Q: What does LDA give for Pb3SSe2 [P-3m1]?
A: The lowest optical-branch frequency at the BZ center (negative for an imaginary mode) is -39.21 cm⁻¹.

Q: What does PET-MAD-S 1.6 (machine-learned potential) give for N$_{3}$NbTi$_{2}$ [Immm]?
A: The lowest optical-branch frequency at the BZ center (negative for an imaginary mode) is 75.36 cm⁻¹.

Task: estimate the PBEsol result for B$_{4}$Cr$_{2}$InNb [Pmmm].
Answer: lowest optical-branch frequency at the BZ center (negative for an imaginary mode) 90.85 cm⁻¹

Task: estimate the LDA result for hcp Au.
Answer: lowest optical-branch frequency at the BZ center (negative for an imaginary mode) 42.30 cm⁻¹

Task: estimate the r²SCAN result for Al$_{4}$CoNi$_{2}$Pt [I4mm].
Answer: lowest optical-branch frequency at the BZ center (negative for an imaginary mode) 112.9 cm⁻¹

Q: What does PET-OMat-S (machine-learned potential) give for As$_{2}$Sr$_{3}$ [R$\bar{3}$c]?
A: The lowest optical-branch frequency at the BZ center (negative for an imaginary mode) is 69.91 cm⁻¹.

Task: estimate the PET-OMat-S+D3(BJ) (machine-learned potential) result for Cd5Be2STe6 [Cm].
Answer: lowest optical-branch frequency at the BZ center (negative for an imaginary mode) 25.80 cm⁻¹

Task: estimate the MACE-MPA-0 (machine-learned potential) result for Co$_{3}$RhRu$_{3}$ [R3m].
Answer: lowest optical-branch frequency at the BZ center (negative for an imaginary mode) 64.07 cm⁻¹

Task: estimate the PET-OMat-S (machine-learned potential) result for ScHfZr6 [P-6m2].
Answer: lowest optical-branch frequency at the BZ center (negative for an imaginary mode) 81.60 cm⁻¹

Task: estimate the PBEsol result for In$_{3}$MgRh [Pm$\bar{3}$m].
Answer: lowest optical-branch frequency at the BZ center (negative for an imaginary mode) 34.20 cm⁻¹

Task: estimate the SevenNet-0 (machine-learned potential) result for AlAuLa [P$\bar{6}$m2].
Answer: lowest optical-branch frequency at the BZ center (negative for an imaginary mode) 52.37 cm⁻¹

Q: What does PET-MAD-S 1.6 (machine-learned potential) give for Cs$_{2}$I$_{6}$Se [Fm$\bar{3}$m]?
A: The lowest optical-branch frequency at the BZ center (negative for an imaginary mode) is 12.01 cm⁻¹.

Task: estimate the EAM (force field) result for Co$_{2}$FePt$_{2}$ [Imm2].
Answer: lowest optical-branch frequency at the BZ center (negative for an imaginary mode) 67.80 cm⁻¹

Q: What does PBEsol give for As$_{3}$B$_{2}$In$_{2}$N [Amm2]?
A: The lowest optical-branch frequency at the BZ center (negative for an imaginary mode) is -167.6 cm⁻¹.

Task: estimate the MACE-MPA-0 (machine-learned potential) result for FePd3Au [Cmcm].
Answer: lowest optical-branch frequency at the BZ center (negative for an imaginary mode) 74.40 cm⁻¹

Q: What does PBEsol give for Ni$_{4}$SnU [F$\bar{4}$3m]?
A: The lowest optical-branch frequency at the BZ center (negative for an imaginary mode) is -28.70 cm⁻¹.